First-principles data

| Crystal | System | Functional | Remark | Result |
|---|---|---|---|---|
| calcium–arsenic neutral-atom pair in isolation | b = 0 trajectory on the lowest electronic state found, as a function of relative translational energy | scalar-relativistic MP2 | not checked against measurements | distance of closest approach (at 1 eV) 2.094 Å; distance of closest approach (at 3 eV) 1.902 Å; distance of closest approach (at 10 eV) 1.614 Å; distance of closest approach (at 30 eV) 1.324 Å; distance of closest approach (at 100 eV) 1.032 Å; distance of closest approach (at 300 eV) 0.768 Å |
| epitaxial Ti strained to the in-plane lattice of Au(111) | 2 ML film | r2SCAN+rVV10 | - | work function 4.12 eV; shortest distance from the first layer to substrate Au 2.78 Å; magnitude of the top layer's Hirshfeld spin moment per atom 1.35 μB; top layer's d-band centre relative to the Fermi level 1.26 eV |